Computed values

Task: estimate the r2SCAN result for Au2Zn2In (P4/mbm).
Answer: mean Bader charge on gold atoms -0.73 e, mean Bader charge on zinc atoms 0.51 e and mean Bader charge on indium atoms 0.46 e

Q: What does r²SCAN+U give for Li<sub>6</sub>CrBr<sub>8</sub> (I4/mmm)?
A: The ⟨μ<sub>spin</sub>(Cr)⟩ including induced moments is 4 μB.